DFT results

* CuAu-ordered AlGaN2 in P-4m2, +1% biaxial strain in the (001) plane: r2SCAN+D3(BJ) strain-induced change in total energy 1.886 meV per atom, mean in-plane stress σ_∥ (positive = tensile) 2.760 GPa